Compound, Functional, Remark, Electron barrier [eV], Hole barrier [eV]
Pm-3m RuAl(110) on P42/mnm GeO2(100), r2SCAN+rVV10 with HSE06 band edges, this method failed a lab check: a barrier's change between two metals on one substrate, -0.0890, 3.84
NaMgF3(001) with a TaB(111) overlayer, r2SCAN+rVV10 with HSE06 band edges, this method failed a lab check: a barrier's change between two metals on one substrate, 2.62, 6.99
BaSb2O6(10-11) with an Ag(111) overlayer, r2SCAN+rVV10 with HSE06 band edges, this method failed a lab check: a barrier's change between two metals on one substrate, 1.37, 3.49
ZnSe(110) with a Cr5B3(101) overlayer, r2SCAN+rVV10 with HSE06 band edges, this method failed a lab check: a barrier's change between two metals on one substrate, 0.294, 2.05
"Mg4Ta2O9(0001) with a Nb(110) overlayer, coincidence cell 2", r2SCAN+rVV10 with HSE06 band edges, this method failed a lab check: a barrier's change between two metals on one substrate, 1.66, 4.22
CsH(100) with a PtSi(011) overlayer, r2SCAN+rVV10 with HSE06 band edges, this method failed a lab check: a barrier's change between two metals on one substrate, 1.20, 2.02
HfSiO4(100) with a Ti4O5(100) overlayer, r2SCAN+rVV10 with HSE06 band edges, this method failed a lab check: a barrier's change between two metals on one substrate, 1.97, 5.32
single-layer PdSe2 contacted by NiSi2(111), r2SCAN+rVV10 with HSE06 band edges, "the sheet didn't stay whole; this method failed a lab check: a barrier's change between two contacts, against spectra", 0.962, 1.28
P6/mmm TaB2(10-11) on P31c Ge3N4(10-10), r2SCAN+rVV10 with HSE06 band edges, this method failed a lab check: a barrier's change between two metals on one substrate, 1.71, 2.11
Im-3m K(110) on Fm-3m K2S(111), r2SCAN+rVV10 with HSE06 band edges, this method failed a lab check: a barrier's change between two metals on one substrate, 0.310, 3.04
I4/mmm Y2BiO2(001) on Fm-3m BaO(100), r2SCAN+rVV10 with HSE06 band edges, this method failed a lab check: a barrier's change between two metals on one substrate, -0.110, 3.34
"Bi12GeO20(100) with an Ag(111) overlayer, coincidence cell 3", r2SCAN+rVV10 with HSE06 band edges, this method failed a lab check: a barrier's change between two metals on one substrate, 0.769, 2.60
NiGe/GaAs(110) Schottky contact, r2SCAN with HSE06 band edges, this method failed a lab check: a barrier's change between two contacts on one III–V crystal; this method failed a lab check: a barrier's change between two nitrides or other such compounds on Si or Ge, 0.668, 0.557
CdTe(110) with a HfN(100) overlayer, r2SCAN+rVV10 with HSE06 band edges, this method failed a lab check: a barrier's change between two metals on one substrate, 0.706, 0.586
Pm-3m Sc3InN(111) on P-3m1 ZrS2(0001), r2SCAN+rVV10 with HSE06 band edges, this method failed a lab check: a barrier's change between two metals on one substrate, 0.254, 1.42
t-ZrO2(001) with a Nb5Si3(100) overlayer, r2SCAN+rVV10 with HSE06 band edges, this method failed a lab check: a barrier's change between two metals on one substrate, 1.39, 4.30